Task: estimate the r²SCAN result for BaPb2Bi2 (No. 166).
Answer: formation energy -0.5 eV/atom

Q: What does r²SCAN give for a (131) slab of TiGeSi (No. 63) (remark: on (131), O next to Ti, H to Si and Ti)?
A: The barrier to splitting adsorbed H2O in r2SCAN is 0.63 eV and the transition-state energy for splitting H2O in r2SCAN is -0.245 eV.